Calculated properties

crystal & system & method & remark & result \\
\hline
Ge-doped GaSb (F-43m, 5.5×10²⁰ cm⁻³, 3.12% of Sb sites substituted) & ordered neutral dopants, r2SCAN+rVV10 lattice parameters of the pristine host, spin-orbit coupling neglected & LAK on r2SCAN geometries & the same calculation in HSE06 missed its lab check & Burstein–Moss shift ΔE$_{BM}$ (undoped host, rigid bands, same hole concentration) 0.471 eV; plasma effective mass of holes (undoped host, rigid bands, same carrier density) 0.325 m₀; ħω_p (unscreened, undoped host in the RBA, equal hole density) 1.53 eV \\
Zn2SnO4 (P4122) with Ga on 6.25% of the Zn sites (1.5×10²¹ cm⁻³) & periodic array of neutral dopants, site beside 6 O, at the undoped r2SCAN lattice, site symmetry 2, no spin-orbit coupling & HSE06 on r2SCAN geometries & this method missed its lab check; another form is close in energy, and other methods may prefer it & Burstein–Moss shift ΔE$_{BM}$ (undoped host, rigid bands, same electron concentration) 1.384 eV; optical effective mass m*$_{opt}$ from rigidly filling the undoped host's conduction band with as many electrons 0.454 m₀; bare plasma energy for the same number of electrons in the rigid bands of the undoped host 2.17 eV \\